DFT results

crystal, space group, functional, remark, "E_mix (ref. TiO2 and SnO2, both P63/mmc) [meV per atom]"
TiSnO4, "P6_3mc, No. 186", DFT (LDA), doubtful: the cell and its end members may not have kept one structure, -43.62